We ran DFT (r2SCAN) on an O atom (bonded to 2 In and 2 Ga; 3.37 Å from the defect) at an O vacancy (charge +2; the missing O was bonded to 2 In and 1 Ga; nearest metals In at 2.4 Å, In at 2.5 Å, Ga at 2.9 Å, Ga at 3.0 Å and Zn at 3.1 Å) in low-density a-InGaZnO$_{4}$ model with ρ = 5.53 g·cm⁻³ (remark: not checked against measurements; a learned potential made the glass; without the cell's charged background, about 0.2 eV higher per unit of positive charge; with the core hole its sign may differ) and found that its O 1s XPS binding energy shift (initial-state approximation) referenced to the mean of all O sites in the defect-free film is 0.11 eV and its initial-state contribution to the O 1s binding energy shift, referenced to the same atom with no defect present is -0.02 eV.